Simulation summary

Crystal; Symmetry; System; measured; Method; Remark; E_vac − EF [eV]
Ru3Ga4(0 0 1) surface; C2/m; slab thickness = 14.3 Å; -; r2SCAN meta-GGA; -; 4.26
tantalum (Ta); Im-3m; (0 0 1) surface, slab thickness = 5.0 Å; work function 4.15 eV (single crystal, (001) face); GGA-PBE; -; 3.71
Au4Cu(0 0 1) surface; C2/m; slab thickness = 11.7 Å; -; GGA-PBE; -; 5.03
TiSnSe2Te2; Pm; two-dimensional (2D) nanosheet, 1L; -; rev-vdW-DF2; doubtful; 5.38
Ga3P2Sb; Imm2; (010) surface, 6.1 Å film; -; GGA-PBE; -; 4.68
MnP; -; (001) film, about 9 Å thick; -; GGA-PBEsol; -; 5.01
GeSSe; P3m1; sheet, 4 layers; -; DFT-LDA; doubtful; 5.60
Fe3Co; -; (010) thin film, ~8 Å slab cut parallel to {110} of the cubic parent structure, with Mn occupying the outermost Co sites; -; GGA-PBE; -; 4.70
silicon carbide (SiC); Cm; (0 1 0) surface, slab thickness = 7.2 Å; SiC (4H, P63mc): work function 4.5 eV; RPBE; -; 4.60
Ba3Al2Si2(1 0 0) surface; Immm; slab thickness = 10.6 Å; -; GGA-PBEsol; -; 2.99
PdAu3; -; (111) film, about 9 Å thick, with Fe for the outermost Au; -; GGA-PBEsol; -; 4.71
InSb; -; (100) film, about 12 Å thick, with P for the outermost Sb; -; r2SCAN meta-GGA; -; 4.86
MoReNi4(1 0 0) surface; C2/m; slab thickness = 11.5 Å; -; GGA-PBE; -; 5.11
hexagonal close-packed iridium(10-10) surface; -; slab thickness = 14.1 Å; Ir (Fm-3m): work function 5.3 eV (polycrystal, Richardson value with fitted prefactor, thermionic emission); GGA-PBEsol; -; 5.58
AlCu(1 1 0) surface; P4/mmm; slab thickness = 11.8 Å; -; GGA-PBE; -; 4.43
Hf3SnSe2S6; -; two-dimensional (2D) nanosheet; -; GGA-PBE; -; 6.28
TaReSi4(1 0 0) surface; C2/m; slab thickness = 7.9 Å; -; GGA-PBE; -; 4.91
ordered Hf0.5Ti0.5N(11-20) surface; P-6m2; slab thickness = 7.6 Å; -; GGA-PBEsol; -; 3.92
MoMn(0 1 0) surface; Cmmm; slab thickness = 6.4 Å; -; GGA-PBEsol; doubtful; 4.69
silver (Ag); Fm-3m; (1 1 1) surface, slab thickness = 7.2 Å; work function 4.5 eV (single crystal, (111) face, 298 K, UPS secondary electron cutoff); r2SCAN meta-GGA; -; 4.56
MoNiSi; -; (110) thin film, ~10 Å thick, indexed on the ordered crystal's axes, outermost Mo replaced by V; -; r2SCAN meta-GGA; doubtful; 4.63
InBeN(0 0 1) surface; Cmce; slab thickness = 10.1 Å; -; GGA-PBE; -; 4.33
HfTaSi; Amm2; (010) surface, 7.1 Å film; -; GGA-PBEsol; -; 4.56
rutile-type vanadium(II) fluoride(0 0 1) surface; -; slab thickness = 4.9 Å; -; GGA-PBE; -; 2.81